DFT results

harmonic transition-state theory on r2SCAN+rVV10//rev-vdW-DF2 gives scission of surface-bound CH3C(N)NC(CH)O into surface-bound CH3C(N)N and CHCO on Cu(111) (remark: the same calculation in rev-vdW-DF2 missed its lab check on barriers) a log10 of the forward rate coefficient in s⁻¹ at 200 °C of 3.7, a log10 of the forward rate coefficient in s⁻¹ at 300 °C of 5.5, a log10 of the forward rate coefficient in s⁻¹ at 400 °C of 6.8 and a log₁₀(k_−1/s⁻¹), reverse step, per site with θ = 1 for each reacting adsorbate, T = 300 °C of 9.4. DD-PBE0 on HSE06 geometries gives zirconium at the silicon position paired with a hydrogen interstitial defect (Zr_{Si}–H_{i}) in α-quartz SiO2 (charge 0, spin 1/2, about C1 symmetry, nucleus: Zr with 4 O at 1.93 to 2.19 Å, part of the defect and with the most spin) (remark: this charge is never the stable one) a local spin population from Voronoi analysis of 0.611 electrons. DFT (LDA) gives perovskite PbTiO3 ((001) film at +1% biaxial strain, space group Amm2, pseudocubic axes a ≤ b) (remark: the same calculation in r2SCAN+rVV10 missed its lab check; the cell is polar, so this may be a frozen ferroelectric's response; r2SCAN+rVV10 missed a lab check of how strain shifts anatase's soft mode) a soft-mode frequency along the a axis of 42 cm⁻¹, a soft-mode wavenumber along b of 42 cm⁻¹, a soft-mode frequency (E ∥ c) of 60 cm⁻¹, a soft-mode fraction of the ionic dielectric constant along a of 0.89, a Δε_soft/ε_ion along b of 0.89 and a soft-mode fraction of the ionic dielectric constant along c of 0.84. ωB97X-D3(BJ) gives gaseous MoOCl⁺ (triplet, cation of: chlorooxomolybdenum) a zero-point energy of 0.112 eV. r2SCAN+rVV10 gives Al0.67Sc0.33N with 8.33% cation-site Ga doping in the layered-hexagonal (h-BN-type) phase, layers held planar (in-plane lattice fixed to that of wurtzite (0001) at -3% biaxial strain, one Al28Sc16Ga4N48 special quasirandom structure) a crystal volume per cation-sublattice site of 20.52 Å³, a c/a axial ratio of 1.490 and a σ∥ (mean in-plane stress, tensile positive) of -45.4 GPa. CCSD(T)//ωB97X-D3(BJ) gives the reaction V(SH)(g) + e⁻ → V⁻(g) + SH(g) (remark: not checked against measurements) a thermodynamic threshold energy at 0 K of 2.67 eV. r2SCAN+rVV10 predicts that hydrogen at the sulfur position (H_{S}) in 2H-WS2 (remark: the spin is unsure) has a number of unpaired electrons (q = +1) of 0.0, a number of unpaired electrons (q = 0) of 1 and an on-site magnetic moment of H in the 0 charge state, integrated over the PAW sphere of -0.01 Bohr magnetons. r2SCAN+rVV10//rev-vdW-DF2 gives MoHCp adsorbed on Mo(321) (remark: the same calculation in rev-vdW-DF2 missed its lab check) a formation energy relative to Mo(s), CH4(g) and H2(g) of 3.45 eV. ωB97X-D3(BJ) gives gaseous Ga(tBu)2⁻ (singlet, anion of: bis(tert-butyl)gallium) a Hirshfeld charge on Ga of -0.09 e and a Hirshfeld charge on each tert-butyl ligand of -0.45 e. r2SCAN with HSE06 band edges gives a gold interstitial defect (Au_{i}) in orthorhombic ZrO2 (No. 29) (under the most favourable growth conditions for the dopant, Δμ_Au = 0 eV relative to the elemental phase) (remark: a lower state may be missing; an unsure finite-size correction; not checked against measurements) a formation energy (charge +4, Fermi level at VBM) of 0.03 eV. RPBE gives Co diffusion along the Σ = 5 symmetrical [001] tilt boundary on the (210) plane in body-centred cubic Nb (remark: the same calculation in r2SCAN missed its lab check; may depend on the cell's width) a diffusion barrier of the Co interstitial or interstitialcy along [1-20] of 2.35 eV. r2SCAN-D4//ωB97X-D3(BJ) gives the gas-phase dissociative electron attachment e⁻ + CHFCl2 → CHFCl + Cl⁻ (remark: not checked against measurements) a thermodynamic threshold energy at 0 K of -0.29 eV. RPBE//rev-vdW-DF2 gives an adlayer of N(CH3)2 on Si-terminated NiSi2(111) (1.15 nm² cell) (remark: not checked against measurements; the surface itself rearranges; a forced packing, past saturation) an adlayer formation energy per adsorbate at 6.9 nm⁻², from CH4(g), NH3(g) and H2(g) of 3.82 eV. DFT (r2SCAN) predicts that an O atom (bonded to 1 In and 2 Ga; 3.52 Å from the defect) at an O vacancy holding one H (charge +1; as H on metal; the missing O was bonded to 4 In; nearest metals In at 2.1 Å, In at 2.2 Å, In at 2.3 Å, Ga at 3.3 Å and In at 3.6 Å) in amorphous indium gallium oxide with an atomic In:Ga ratio of 1:2 (remark: such values missed their lab check; a learned potential made the glass) has a ¹⁷O quadrupole coupling constant (C_Q) of 6.37 MHz and an electric field gradient asymmetry parameter of 0.41. r2SCAN+rVV10 gives the reaction HBr(g) → HBr(surface, split or whole) on initially bare anatase TiO2(101), after adsorbing 0.9 HBr per nm² (1.16 nm² cell) (remark: not checked against measurements) a mean differential reaction energy over the range from zero to this coverage of -1.14 eV. LAK on r2SCAN geometries gives an O atom (bonded to 4 In at 2.11 to 2.38 Å) in a-InGaZnO4 at a low density of 5.24 g/cm³ (defect-free, melt-quenched sample 2) (remark: such values missed their lab check; a learned potential made the glass) a ¹⁷O quadrupole coupling constant (C_Q) of 2.45 MHz. ωB97M-V//r2SCAN+rVV10 predicts that the reaction O-H* + SiMe3(NMe2) → O-SiMe3* + HNMe2 (SiMe3(NMe2) = (dimethylamino)trimethylsilane) on amorphous HfO2 with 6.7 OH per nm² (1.19 nm² cell) (remark: r2SCAN+rVV10 missed its lab check on barriers; one patch of a glass that a learned potential made) has an energy barrier with respect to the adsorbed state of 0.98 eV and an ETS − E(separated reactants) of -0.33 eV. r2SCAN+rVV10 gives a shorted metal-ferroelectric-metal structure of Pca2_1 Hf0.5Zr0.5O2(001) with W(110) as top and bottom electrodes (8 cation planes thick, ordered alloy, bcc W strained to fit the film, abrupt single-domain model, polarization counted from cubic fluorite, with 1/2 O added for each outermost cation at its top interface, polarized toward the top interface, at the interface that the polarization points toward) (remark: not checked against measurements) a d(outermost film cations–first electrode plane) of 2.68 angstrom, a buckling of the first electrode layer of 0.30 angstrom, a Bader charge summed over the near half of the electrode, per interface area of 3.88 e/nm², a mean O Bader charge (outermost O sites of the film) of -1.26 e and a maximum height of the film's O atoms above its outermost cation plane of 1.33 angstrom. hybrid DFT (HSE06) gives magnesium at the silicon position paired with a vacant nitrogen site (Mg_{Si}–Va_{N}) in beta-Si3N4 (3-fold Si-coordinated N site, mean distance 1.73 Å, total magnetic moment 0 μB for q = -1 and 1 μB for q = -2) a mass-weighted structural difference ΔQ = (Σ mi ΔR_i²)^½ between charge states -1 and -2 of 2.19 amu^½ Å and a ΔR_max between charge states -1 and -2 of 0.25 angstrom. r2SCAN+rVV10 gives one CH4 molecule in non-crystalline SiCN hydrogenated to 39 at.% H (cell formula Si36N22C28H54) (guest stationary in the most stable position of one cell, its centre 2.66 Å from the nearest atom of the empty glass, nearest guest–host pair H–H at 2.36 Å) (remark: the glass is a bond-switching model) a maximum guest harmonic frequency in the frozen-host approximation of 3140 cm⁻¹, a 2nd highest harmonic vibrational wavenumber of the guest in the rigid glass of 3130 cm⁻¹, an ω_harm of the guest (3rd highest mode, fixed host) of 3120 cm⁻¹, a 4th highest harmonic frequency of the guest (host atoms fixed) of 3000 cm⁻¹, a 5th highest harmonic frequency of the guest (host atoms fixed) of 1540 cm⁻¹ and a 6th highest harmonic frequency of the guest (host atoms fixed) of 1530 cm⁻¹. r2SCAN+rVV10 gives the clean GaAs(110) surface with an adsorbed Ag_4 cluster (lowest-energy structure lying parallel to the surface) (remark: the flat form isn't level) a closest Ag···Ag contact within the cluster of 2.69 angstrom, a shortest distance to a surface Ga atom of 2.55 angstrom, a Σq_Bader over the cluster atoms of 0.20 e, a Σm_Hirshfeld over the cluster atoms (spin only) of 0.0 Bohr magnetons and a cluster–support adhesion energy, E_adh (gas-phase cluster fixed in the adsorbed geometry as reference, positive for binding) of 4.99 eV. ωB97M-V//ωB97X-D3(BJ) gives gaseous SnCl4(OMe2) (name: tetrachloro(dimethyl ether)tin) a Cl-centred 3p character of the orbital holding the additional electron in the fragmented anion of 48 %, a Sn-centred 5s character of the orbital holding the additional electron in the fragmented anion of 36 %, a Sn-centred 5p character of the orbital holding the additional electron in the fragmented anion of 10 % and a spatial extent (rms radius) of the excess-electron orbital in the fragmented anion of 2.3 angstrom. rev-vdW-DF2//r2SCAN+rVV10 gives an inhibitor layer of 1-octanethiol (bound by OctSH → C8H17S* + ½ H2) on bare tungsten(110) (1.48 nm² supercell) (remark: r2SCAN+rVV10 missed its lab check on layers' densities and losses) a full-layer coverage, until sites run out or further molecules gain over 2.0 eV less than the first of 6.1 molecules per nm². ωB97M-V/C-PCM//B3LYP-D4 gives the aqueous transformation of the reactants HF and Ga(OH)2(OGaF(OH)(H2O))(H2O) into the products GaF2(OH)(H2O) and Ga(OH)3(H2O) (non-ionized species at 1 mol·L⁻¹ in pure water, solvent not modeled explicitly) (remark: checked against only a few measurements) a ΔG of reaction (25 °C) of 10.5 kJ/mol. r2SCAN+rVV10 predicts that a neutral Bi atom on Si's site in H-covered Si(111) (1.15 nm² cell) has an avg. Bi-host bond length (top atomic layer) of 2.62 angstrom, an average Bi–host bond length for Bi in the second atomic layer of 2.63 angstrom, an average bond length between Bi in the third atomic layer and its host neighbors of 2.64 angstrom, a mean length of the Bi atom's bonds to the host (in the fourth atomic layer) of 2.62 Å, a mean length of the Bi atom's bonds to the host (in the eighth atomic layer) of 2.62 Å and a mean length of the Bi atom's bonds to the host (in the top atomic layer, without that site's H) of 2.66 Å. PBE0-D3(BJ)//ωB97X-D3(BJ) gives gaseous SiH3(Me-amd) (name: (N,N'-dimethylacetamidinato)silane) (remark: not checked against measurements; the ion is at best metastable) a vertical electron detachment energy of the anion of 0.78 eV. RPBE predicts that F2 adsorbed on the clean Ru(0001) surface (coverage 0.99 per nm², reacted: split into 2 × F (on Ru), 1 F-F bond opened) has a shortest bond from adsorbate F to surface Ru of 2.25 angstrom. RPBE//r2SCAN+rVV10 gives the reaction Cl* + H* → HCl(g) (recombinative desorption) at the two atoms of one dimer (Si-Cl and Si-H) on otherwise hydrogen-terminated silicon (001)-(2×1) with one arsenic atom in the nearest equivalent top site not bonded to the reaction site (no As–H bond, A = 2.36 nm²) (remark: r2SCAN+rVV10 missed its lab check on barriers; the saddle may be that of another motion) an activation energy Ea of 2.52 eV, a backward barrier from the adsorbed products of 0.00 eV and an overall reaction barrier, maximum energy rise from any state to a subsequent state, including product desorption of 2.52 eV. DFT (LDA) predicts that Ti-substituted Pca2₁ ZrO2, 9.38% of cation sites (at zero stress, single quasirandom Zr29Ti3O64 supercell without domain walls, tensor axes: 1 long axis, 3 along P (P = 0 in fluorite)) (remark: not checked against measurements) has a stiffness coefficient C44 of 81 GPa, a stiffness coefficient C55 of 82 GPa and a stiffness coefficient C66 of 124 GPa. DFT (r2SCAN) predicts that interstitial Cl in the stack Mo(110)/amorphous SiO2/Mo(110), with 1.8 additional O/nm² (d = 1.9 Å from the electrode's outermost plane, interface 1, 8.9×10¹³ cm^-2) (remark: one site in one model; not checked against measurements) has a formation energy at the Fermi energy of the electrode, using the Cl2 molecule as the chemical potential reference of -2.90 eV. PBEsol on HSE06 geometries gives titanium at the silicon position paired with a vacant carbon site (Ti_{Si}–Va_{C}) in 4H-SiC (4H polytype, charge -1, spin 1/2, on the hexagonal site of C and the quasi-cubic site of Si, about Cs symmetry, nucleus: Si with 3 C at 1.90 to 1.91 Å and 1 Ti at 2.63 Å, 2.63 Å from the atom with the most spin) a local spin population from Voronoi analysis of 0.024 electrons. hybrid DFT (HSE06) gives Ga on Al's site next to O on N's site in wurtzite AlN (P63mc) (in its lowest form at each charge) (remark: not checked against measurements) a lowest eigenvalue of the elastic dipole tensor in charge state +1, with the Fermi level at the VBM (positive for lattice expansion) of -2.0 eV, a middle eigenvalue of the elastic dipole tensor, charge state +1, EF at the valence band maximum (positive for lattice expansion) of -1.6 eV and a largest principal elastic dipole component, q = +1, Fermi level referenced to and set at the VBM (positive sign for lattice dilation) of 7.5 eV.